Simulation summary

Compound & Space group & Theory & Remark & Energy of mixing from KLiNb2O6 and KLiTa2O6 in the R3 structure [meV/atom] \\
\hline
KLiTaNbO$_{6}$ & R3, rhombohedral & PBE & doubtful: the cell and its end members may not have kept one structure & 5.553 \\